Simulation summary

compound  space group  functional  result
InGa$_{2}$AlO$_{6}$  P1, No. 1  PBE0  highest Γ-point phonon frequency of the simulation cell 770.2 cm^-1; mixing enthalpy with respect to R$\bar{3}$ In$_{3}$AlO$_{6}$ and R$\bar{3}$ Ga$_{3}$AlO$_{6}$ 25.58 meV atom⁻¹
Ga$_{3}$AsBi$_{2}$  Cmc2$_{1}$, No. 36  HSE  theoretical band gap 0.00 eV